Crystal, Space group, Theory, Result
Ba3BP3O12, Ibca, r2SCAN meta-GGA, mean phonon frequency (Ba) 94 cm-1; mean phonon frequency (B) 863 cm-1; mean phonon frequency (P) 640 cm-1; mean phonon frequency (O) 508 cm-1
CrH2, I4/mmm, r2SCAN meta-GGA, mean phonon frequency (Cr) 195 cm-1; mean phonon frequency (H) 1039 cm-1
ScAlCr2O6, R3, r2SCAN+U, mean phonon frequency (Sc) 296 cm-1; mean phonon frequency (Al) 398 cm-1; mean phonon frequency (Cr) 322 cm-1; mean phonon frequency (O) 487 cm-1
GeSi2S6, C2/c, r2SCAN meta-GGA, mean phonon frequency (Ge) 203 cm-1; mean phonon frequency (Si) 384 cm-1; mean phonon frequency (S) 252 cm-1
Y3BiS6, R-3, r2SCAN+rVV10, mean phonon frequency (Y) 142 cm-1; mean phonon frequency (Bi) 87 cm-1; mean phonon frequency (S) 221 cm-1
Sc3Ti5N8, R-3m, r2SCAN meta-GGA, mean phonon frequency (Sc) 304 cm-1; mean phonon frequency (Ti) 253 cm-1; mean phonon frequency (N) 518 cm-1
K3(CO3)F, R-3c, r2SCAN meta-GGA, mean phonon frequency (K) 135 cm-1; mean phonon frequency (C) 976 cm-1; mean phonon frequency (O) 448 cm-1; mean phonon frequency (F) 225 cm-1
ordered CdTe0.5Se0.5, I-42d, r2SCAN+rVV10, mean phonon frequency (Cd) 97 cm-1; mean phonon frequency (Te) 109 cm-1; mean phonon frequency (Se) 146 cm-1
BaPdTeO6, P312, r2SCAN meta-GGA, mean phonon frequency (Ba) 95 cm-1; mean phonon frequency (Pd) 266 cm-1; mean phonon frequency (Te) 248 cm-1; mean phonon frequency (O) 456 cm-1
TiW3, P4/mmm, r2SCAN meta-GGA, mean phonon frequency (Ti) 265 cm-1; mean phonon frequency (W) 148 cm-1
CdSb-type ZnAs, -, r2SCAN meta-GGA, mean phonon frequency (Zn) 130 cm-1; mean phonon frequency (As) 171 cm-1
TiMnNiAl, F-43m, r2SCAN meta-GGA, mean phonon frequency (Ti) 257 cm-1; mean phonon frequency (Mn) 245 cm-1; mean phonon frequency (Ni) 214 cm-1; mean phonon frequency (Al) 321 cm-1
TaRu7, P-6m2, r2SCAN meta-GGA, mean phonon frequency (Ta) 132 cm-1; mean phonon frequency (Ru) 182 cm-1
Tb2CuGe4O12, P-1, r2SCAN meta-GGA, mean phonon frequency (Tb) 141 cm-1; mean phonon frequency (Cu) 204 cm-1; mean phonon frequency (Ge) 300 cm-1; mean phonon frequency (O) 467 cm-1
Fe6Si2B, P-62m, r2SCAN meta-GGA, mean phonon frequency (Fe) 222 cm-1; mean phonon frequency (Si) 337 cm-1; mean phonon frequency (B) 488 cm-1
ReTe2Cl12, P-1, r2SCAN+rVV10, mean phonon frequency (Re) 134 cm-1; mean phonon frequency (Te) 133 cm-1; mean phonon frequency (Cl) 176 cm-1